Within RPBE//rev-vdW-DF2, CH₂CHCHCH₂O(ads) on Ru(10-11) (remark: the same calculation in rev-vdW-DF2 missed its lab check) is found to have a formation energy (gas-phase references: CH₄, H₂O, H₂) of 4.28 eV.